Computed values

Crystal, Method, Remark, Result
RuW on amorphous SiO2, r²SCAN, a learned potential made the glass, "effective gate work function φm,eff 4.113 eV; work function of the separated electrode 4.333 eV; unrelaxed work of separation 1.164 J/m2"
BaGe/3C-SiC(110) Schottky contact, r²SCAN, -, interface energy 1.66 J/m2
YZn/α-Ga2O3(0001) Schottky contact, r²SCAN, -, interface energy -6.27 J/m2
CuSbS2(100)/Ag2BaSnSe4(001), r2SCAN+rVV10, -, work of interfacial separation 0.36 J/m2; shortest interatomic distance across the interface 2.62 angstrom; interface dipole 0.21 eV